lithium cobalt fluorosulfate [P-1, No. 2]
functional: r²SCAN+U
average net Bader charge per Li atom: 0.92 e
average net Bader charge per Co atom: 1.54 e
average net Bader charge per S atom: 4.09 e
average net Bader charge per O atom: -1.44 e
average net Bader charge per F atom: -0.80 e

KGaH2 [Pnma]
functional: DFT (r2SCAN)
average net Bader charge per K atom: 0.81 e
average net Bader charge per Ga atom: 0.25 e
average net Bader charge per H atom: -0.53 e

Co3Al2Si3 [P-1, No. 2]
functional: DFT (r2SCAN)
average net Bader charge per Co atom: -1.33 e
average net Bader charge per Al atom: 1.99 e
average net Bader charge per Si atom: 0.01 e

SrSbAs [P2_1/m, No. 11]
functional: r²SCAN+rVV10
average net Bader charge per Sr atom: 1.45 e
average net Bader charge per Sb atom: -0.06 e
average net Bader charge per As atom: -1.38 e

Hf5CuSn3 [P6_3/mcm, No. 193]
functional: DFT (r2SCAN)
average net Bader charge per Hf atom: 1.17 e
average net Bader charge per Cu atom: -1.24 e
average net Bader charge per Sn atom: -1.54 e

TiPd12Sb3 [P4/mmm]
functional: DFT (r2SCAN)
average net Bader charge per Ti atom: 1.59 e
average net Bader charge per Pd atom: -0.28 e
average net Bader charge per Sb atom: 0.59 e

Sc6Ge2P3Se [C2/m, No. 12]
functional: DFT (r2SCAN)
average net Bader charge per Sc atom: 1.65 e
average net Bader charge per Ge atom: -1.60 e
average net Bader charge per P atom: -1.77 e
average net Bader charge per Se atom: -1.38 e

SrY2Si2S8 [Cc, No. 9]
functional: DFT (r2SCAN)
average net Bader charge per Sr atom: 1.59 e
average net Bader charge per Y atom: 2.08 e
average net Bader charge per Si atom: 2.72 e
average net Bader charge per S atom: -1.40 e